With r2SCAN molecular dynamics, we obtain for the recoil ejection of Ge from the surface of fluorinated rutile GeO2(110), with 5.6 terminal F and 5.6 bridging F per nm² (kick along the outward normal to the Ge atom, which has 4 Ge-O and 2 Ge-F bonds to the surface and lies 1.96 Å below the highest atom, 1.07 nm² cell at 0 K, one trajectory after a recoil of 17.16 eV, the departing fragment being the kicked atoms with any ligands that hung on them, less any that have broken away) a kinetic energy of the departing fragment along the normal (at 94.39 fs) of 3.61 eV, a kinetic energy of the departing fragment along the normal (at 111.81 fs) of 3.02 eV and a kinetic energy of the departing fragment along the normal (at 129.59 fs) of 1.27 eV.
With r2SCAN molecular dynamics, we obtain for the recoil ejection of HfF from the surface of rearranged form of bare monoclinic HfO2(001), then modified (O replaced by 2 F: 0.9 per nm²) (kick along the outward normal to the group HfF as a whole with ligands that it shared with its neighbours, which has 6 Hf-O and 1 F-Hf bonds to the surface and whose Hf lies 1.42 Å below the highest atom, 1.06 nm² cell at 0 K, one trajectory after a recoil of 23.85 eV, the departing fragment being the kicked atoms with any ligands that hung on them, less any that have broken away) a kinetic energy of the departing fragment along the normal (at 100.01 fs) of 5.83 eV, a kinetic energy of the departing fragment along the normal (at 122.41 fs) of 4.09 eV, a kinetic energy of the departing fragment along the normal (at 149.62 fs) of 3.34 eV, a kinetic energy of the departing fragment along the normal (at 179.3 fs) of 2.40 eV, a kinetic energy of the departing fragment along the normal (at 211.15 fs) of 1.87 eV and a kinetic energy of the departing fragment along the normal (at 259.93 fs) of 0.96 eV.
Calculations on the recoil ejection of WO from the surface of half-monolayer O on W(110), (2×1) structure with O in threefold-coordinated hollow sites (recoil of 10.74 eV along the outward normal given to the entire WO group with the ligands it shares with neighbours, 10 W–W and 2 O–W bonds to the surface, W 1.20 Å beneath the top atom, cell area 1.13 nm², 0 K, one trajectory, leaving fragment counted as the kicked atoms and ligands that stayed on, excluding any that detached) with r2SCAN molecular dynamics yield a kinetic energy of the departing fragment along the normal (at 202.41 fs) of 0.72 eV, a kinetic energy of the departing fragment along the normal (at 268.41 fs) of 0.54 eV and a kinetic energy of the departing fragment along the normal (at 349.4 fs) of 0.33 eV.
Calculations on the recoil ejection of Al from the surface of clean Al(110) surface after addition of 6.7 Br/nm² (kick along the outward normal to the Al atom, which has 7 Al-Al and 2 Al-Br bonds to the surface and lies 2.24 Å below the highest atom, 0.90 nm² cell at 0 K, one trajectory after a recoil of 9.541 eV, the departing fragment being the kicked atoms with any ligands that hung on them, less any that have broken away) with r2SCAN molecular dynamics yield a kinetic energy of the departing fragment along the normal (at 239.16 fs) of 0.75 eV and a kinetic energy of the departing fragment along the normal (at 256.16 fs) of 1.21 eV.
Calculations on the recoil ejection of ZrF from the surface of fluorinated monoclinic ZrO2(-111), with 18.0 F per nm² (kick along the outward normal to the group ZrF as a whole with ligands that it shared with its neighbours, which has 3 Zr-O, 3 Zr-F and 1 F-Zr bonds to the surface and whose Zr lies 2.30 Å below the highest atom, 1.33 nm² cell at 0 K, one trajectory after a recoil of 17.5 eV, the departing fragment being the kicked atoms with any ligands that hung on them, less any that have broken away) with r2SCAN molecular dynamics (remark: may be off, as the trajectory didn't conserve energy well) yield a kinetic energy of the departing fragment along the normal (at 94.34 fs) of 2.26 eV, a kinetic energy of the departing fragment along the normal (at 121.93 fs) of 1.77 eV, a kinetic energy of the departing fragment along the normal (at 156.41 fs) of 0.68 eV, a kinetic energy of the departing fragment along the normal (at 216.1 fs) of 0.22 eV, a kinetic energy of the departing fragment along the normal (at 278.72 fs) of 0.44 eV and a kinetic energy of the departing fragment along the normal (at 326.72 fs) of 0.83 eV.